Computed values

r2SCAN meta-GGA gives In₃GaAl₆As₆Sb₄ [No. 5] a mean electron mass of 0.09 m_e.
r2SCAN+rVV10 gives Ti₃WNi₂ [No. 123] an energy of formation of -0.23 eV/atom.
HSE06 hybrid DFT gives a Sc₄RuPd₃(110) slab [No. 123] (t_film = 6.8 Å) a density of states within about 0.2 eV of the Fermi level of 0.517 states/eV per atom.
TM predicts that a Ga(Al) center (10-fold site) in ScV₄Al₈ [No. 139] (1-in-16 replacement) (remark: doubtful: it includes the strain energy of another functional's geometry) has a substitution energy of -0.20 eV.
r2SCAN meta-GGA gives FePtNi₂ [No. 139] a net moment of 1.25 μB/atom.
PET-OMAD-S (machine-learned potential) gives P substituting for S (site 1 of 3) in PdNb2S6 [C2/m] (1 in 18) (remark: doubtful: it includes the strain energy of another functional's geometry) a substitution energy of 1.51 eV.
r2SCAN+D3(BJ) predicts that a Sr(Cs) center in CsKPdH₄ [No. 119] (1-in-4 replacement) (remark: doubtful) has a net spin moment of the cell of 0.200 μB and a largest spin moment on one atom of 0.011 μB.
DFT (PBEsol) gives a neutral Ga(P) center (next to 4 In) in In₃Ga₂P₂Sb₃ [No. 8] (supercell of 30 atoms) (remark: doubtful: the moment doesn't fit the electron count, so bands are partly filled on this k-mesh) a net spin moment of the cell of 0.523 μB and a largest spin moment on one atom of 0.061 μB.
PET-OMat-S (machine-learned potential) predicts that Ca4Ir2PdPtN4 [Fmmm] has a volume of 17.1 Å³/atom.
DFT (PBEsol) gives HfNb₂Ir₉ [No. 164] a volume of 14.8 Å³/atom.
BEEF-vdW predicts that zinc-blende SiGe [No. 216] has a volume of 22.1 Å³/atom.
vdW-DF3-opt1 gives Be₂HgZnTe₄ [No. 156] a mean electron mass of 0.10 m_e.
r2SCAN meta-GGA predicts that VRhSb [No. 216] has a volume of 18.4 Å³/atom.
r2SCAN meta-GGA gives an Ag(Mo) center (8-fold site) in Nb₃WMo₂Co₇ [No. 160] (1-in-8 replacement) (remark: doubtful: it includes the strain energy of another functional's geometry) a substitution energy of 0.42 eV.
DFT (PBEsol) predicts that a Cu(Mg) center (next to 4 Ir, 4 Mg and 3 Si) in Mg₃Ir₂ZnSi₂ [No. 156] (1-in-12 replacement) has a density of states within about 0.4 eV of the Fermi level of 0.302 states/eV per atom.
DFT-LDA predicts that a neutral Hᵢ center in Sc₂TiMnSi₂ [No. 115] (supercell of 24 atoms) has a density of states within about 0.4 eV of the Fermi level of 0.776 states/eV per atom, a spin polarisation near the Fermi level of -2.69 %, a net spin moment of the cell of 4.015 μB and a largest spin moment on one atom of 1.885 μB.
MS-PBEl gives a Te(Bi) center (next to 3 Al and 1 Ga) in GaAlBi₂ [No. 160] (1-in-14 replacement) a density of states within about 0.4 eV of the Fermi level of 0.131 states/eV per atom.
vdW-DF-cx gives FeCoSn₄ [No. 97] a density of states within about 0.4 eV of the Fermi level of 0.777 states/eV per atom, a spin polarisation near the Fermi level of -35.69 % and a largest spin moment on one atom of 1.896 μB.
HSE06 hybrid DFT gives a GdCoSi₃(100) slab [No. 107] (t_film = 8.1 Å) a density of states within about 0.2 eV of the Fermi level of 0.218 states/eV per atom, a spin polarisation near the Fermi level of -13.67 % and a largest spin moment on one atom of 7.086 μB.
DFT (PBEsol) gives TiNb₂WCo₂ [No. 107] a volume of 14.4 Å³/atom.
r2SCAN meta-GGA predicts that a Mo(Nb) center (site 2 of 2) in NbIr [No. 51] (1-in-12 replacement) has a density of states within about 0.4 eV of the Fermi level of 0.783 states/eV per atom.
HSE12+SOC gives a free-standing 2D crystal of Pt₂SSe₂Te [No. 4] (3 ML) (remark: doubtful) an electron affinity of 4.73 eV.
r2SCAN-L gives Pb substituting for Nb (5-fold site) in BaNb4O6 [P4/mmm] (12.5% Pb) a density of states within about 0.4 eV of the Fermi level of 0.233 states/eV per atom.
HSE06 hybrid DFT gives a S(As) center (site 2 of 5) in In₄Al₃P₂As₅ [No. 1] (1-in-10 replacement) (remark: doubtful: it includes the strain energy of another functional's geometry) a substitution energy of 0.50 eV.